{"formula": "AlBN2", "sg": "P3m1, #156", "case": "Fe_Al center, -1.6% biaxial strain in the (0001) plane, 1/9 doping", "xc": "SevenNet-0 (machine-learned potential)", "substitution energy [eV]": 3.32}